Computed values

compound  space group  system  theory  remark  electron affinity χ [eV]  lab value
Ba2CdZnO2S2(11-20) surface  P3m1, No. 156  6.1 Å thick film  PBEsol+D3(BJ)  -  1.84  -
La2ZnVO6  R-3  (11-20) surface, 5.6 Å film  PBEsol+SOC  -  2.94  -
CaSnF6(001) surface  Fm-3m, No. 225  12.7 Å thick film  WC  -  4.12  -
TeS2  C2  sheet, 4 layers  r²SCAN+D4  -  3.94  -
GeSi5(001) surface  P2/c, No. 13  12.3 Å film with H-terminated surfaces  sX-LDA  -  3.92  -
KH2N(010) surface  P2_12_12, No. 18  10.5 Å thick film  HSE12s  -  0.82  -
tungsten(IV) telluride  P-6m2, No. 187  2D form, thickness of 2 layers  r²SCAN+rVV10  -  3.72  -
GeGaSbSe  P3m1, No. 156  2D form, 1-layer  MS1  -  4.00  -
RhClI2  -  Te at the I position in a sheet, sublattice concentration 1/16  HSE12s  doubtful  5.00  -
indium monophosphide  -  film with its surfaces parallel to the (110) planes, approx. thickness 10 Å, As instead of the outermost P  PBEsol  -  4.07  -
Sn2SSe2Te(110) surface  Imm2, No. 44  5.4 Å thick film  r2SCAN  -  4.61  -
R-diniobium pentoxide(010) surface  -  9.6 Å thick film  HSE03  -  3.77  Nb2O5 (phase not stated): electron affinity = 4.25 eV (from conduction band minimum versus vacuum)
Rb2SrSnTe4(100) surface  I-42m, No. 121  13.0 Å thick film  TPSS  -  3.81  -
SrAgCrTe3(010) surface  P2_1/m, No. 11  8.4 Å thick film  PBEsol  -  4.19  -
GaAlS2Se(010) surface  Cm, No. 8  11.2 Å thick film  HISS  -  3.75  -
Al2BAs3(010) surface  Imm2, No. 44  17.1 Å thick film  optPBE-vdW  -  4.17  -